- C$_{11}$H$_{14}$O$_{3}$S$_{2}$ in No. 4: r²SCAN+rVV10 electron effective mass 10.00 m_0
- Cu2CoSiO5 in C2/m: r²SCAN+U electron effective mass 10.00 m_0
- TlSrVS4 in P21/m: r²SCAN+rVV10 electron effective mass 1.50 m_0
- Ba$_{4}$Fe$_{3}$S$_{6}$F$_{4}$ in No. 62: r2SCAN electron effective mass 39.00 m_0
- C$_{10}$H$_{10}$O$_{12}$Zn$_{2}$ in No. 14: r²SCAN+rVV10 electron effective mass 2.60 m_0
- NaHoP$_{2}$O$_{7}$ in No. 14: r2SCAN electron effective mass 0.54 m_0
- K$_{4}$Ce$_{3}$ScS$_{8}$ in No. 166: r²SCAN+rVV10 electron effective mass 0.86 m_0
- Zn$_{2}$(BO$_{3}$)(OH) in No. 4: r2SCAN electron effective mass 0.47 m_0
- C$_{17}$H$_{18}$FeO in No. 1: r²SCAN+rVV10 electron effective mass 20.00 m_0
- La$_{2}$HgO$_{2}$S$_{2}$ in No. 137: r2SCAN electron effective mass 0.43 m_0
- K$_{3}$Ac$_{2}$NpSe$_{6}$ in No. 12: r²SCAN+rVV10 electron effective mass 0.69 m_0
- Er$_{3}$Cu$_{3}$Sb$_{4}$ in No. 220: r2SCAN electron effective mass 0.27 m_0
- ErCoH$_{6}$ in No. 166: r2SCAN electron effective mass 0.67 m_0
- Ra$_{2}$AmSbO$_{6}$ in No. 166: r2SCAN electron effective mass 2.70 m_0
- Na2FeSe2 in Ibam: r2SCAN electron effective mass 3.80 m_0
- NaSrVO$_{4}$ in No. 14: r2SCAN electron effective mass 14.00 m_0
- RbKZrO$_{3}$ in No. 15: r2SCAN electron effective mass 0.51 m_0
- KHgP3O9 in P212121: r2SCAN electron effective mass 0.89 m_0
- CsNaPtBi2 in Cmcm: r²SCAN+rVV10 electron effective mass 0.25 m_0
- Ba$_{4}$N$_{2}$ICl in No. 166: r²SCAN+rVV10 electron effective mass 0.59 m_0
- LiAgPd2F6 in R3: r2SCAN electron effective mass 4.00 m_0
- NdH2I in R-3m: r²SCAN+rVV10 electron effective mass 0.93 m_0
- C$_{14}$H$_{12}$Br$_{2}$N$_{2}$Pb in No. 15: r²SCAN+rVV10 electron effective mass 22.00 m_0
- CsHgVCl$_{6}$ in No. 5: r²SCAN+U+rVV10 electron effective mass 17.00 m_0